First-principles data

| formula | case | method | remark | reactive adsorption energy from the gas (negative if exothermic) [eV] |
|---|---|---|---|---|
| BCl3 adsorbed on dehydrated a-SiO2 with strained, exposed Si sites and a free OH density of 1.4 nm⁻² | coverage 0.69 per nm², reacted: split into BCl2 (on O) and Cl (on Si), 1 B-Cl bond opened | rev-vdW-DF2//r2SCAN+rVV10 | the same calculation in r2SCAN+rVV10 missed its lab check; one small patch, and a learned potential made the glass; the surface is metastable, as it has a lower form; other products may be lower | -3.12 |
| GaEt3 adsorbed on bare NiAl(110) | coverage 1.08 per nm², reacted: split into GaC4H10 (on Al and Ni) and C2H5 (on Al and Ni), 1 Ga-C bond opened | vdW-DF2 | the same calculation in r2SCAN+rVV10 missed its lab check; other products may be lower | -0.88 |
| HF adsorbed on amorphous HfO2 with 6.7 OH per nm² | coverage 0.84 per nm², reacted: split into F (on Hf) and H (on O), 1 F-H bond opened | rev-vdW-DF2//r2SCAN+rVV10 | not checked against measurements; one small patch, and a learned potential made the glass; other products may be lower | -1.37 |
| hexafluoroacetylacetone (enol) adsorbed on Si0.5Ge0.5(100), with OH on each dimer's Si and H on its Ge, on alternate sides of the row | coverage 0.82 per nm², reacted: 1 of its O on 1 Si, 1 of its C on 1 Ge, inserted into a surface bond, and in the surface 1 Ge-Si bond opened | RPBE-D3//r2SCAN+rVV10 | not checked against measurements; one random arrangement of the alloy; other products may be lower | -0.73 |